Simulation summary

TlTaOBr2Cl2 (C2) / r2SCAN+rVV10 shifted to the HSE06 gap / refractive index n (λ → ∞) 2.20 / electronic dielectric constant 4.85 / real part of the complex refractive index at 589 nm 2.33 / birefringence in the long-wavelength limit 0.146 / 589 nm birefringence 0.208 / V_d 11
Tl2Cu2SnBr6 (C2/m) / r2SCAN+rVV10 / conduction-band effective mass at 10° from the a axis 1.3 m_e / m_e* perpendicular to that axis 0.32 m_e
PrTl (Pm-3m) / r2SCAN meta-GGA / unscreened free-electron (Drude) plasma energy 3.51 eV / lowest plasmon excitation energy 4.15 eV / width of the transparent region above the plasmon frequency 0.00 eV / localized surface plasmon resonance quality factor −ε_1/ε_2 at 633 nm 0.20 / solar absorptance of an opaque sample 38 % / visible light transmission (VLT) through a 10 nm film 20 %
Cs3CaGe2Br9 (P-3m1) / r2SCAN+rVV10 / density-of-states mass of conduction electrons 0.43 m_e / effective density of states for electrons at room temperature 7e+18 cm^-3 / gap to the next-higher conduction band 0.20 eV / effective mass (holes) 0.59 m_e / valence-band density-of-states effective mass 0.55 m_e / effective density of states in the valence band at room temperature 1e+19 cm^-3